Simulation summary

Lu3O (P63/mcm) | DFT (PBEsol) | K_0 76 GPa
SnGeS₂Se₂ (Cm) | PET-MAD-S 1.6+D3(BJ) (machine-learned potential) | K_0 39 GPa
C₈H₄Cr₂Te₈P₂ (Cmce) | rVV10 | K_0 18 GPa
Na₂CsAsSe₄ (I4̄2m) | DFT (PBEsol) | K_0 19 GPa
Ir₂W₃Ta (Cmmm) | DFT (PBEsol) (remark: doubtful: it relaxed to a cell whose proportions differ from the given one's by over 8%) | K_0 320 GPa
AlB2-type NbB2 (P6/mmm) | HSE06 hybrid DFT | K_0 310 GPa
YRu2Hg3 (P6/mmm), on the lattice of YRu2Zn3 | r2SCAN meta-GGA | K_0 337 GPa
Al₃Co₂Mn (P4/mmm) | DFT (PBEsol) | K_0 175 GPa
RuIr (P3̄m1) | DFT (PBEsol) | K_0 368 GPa
NiFe₂Mn₃ (P3m1) | PET-OMat-S (machine-learned potential) | K_0 95 GPa
AlInAu₂SSe₃ (P1) | PET-OMAD-S (machine-learned potential) | K_0 26 GPa
ZnIr₄Ca₂Si₃ (P4̄m2), fixed Ca₂Ir₄ZnGe₃ cell | PET-OMAD-S (machine-learned potential) | K_0 120 GPa